Calculated properties

PdAgTl2Cl6 [I4/m] was studied in r2SCAN+rVV10, where its Pd–Cl nearest-neighbor distance equals 2.41 Å, its Ag–Cl nearest-neighbor distance equals 2.56 Å and its Tl–Cl nearest-neighbor distance equals 3.36 Å.

Within r2SCAN, La2Y3In4 [P21/c] is found to have a net spin moment of 0.00 Bohr magnetons per atom.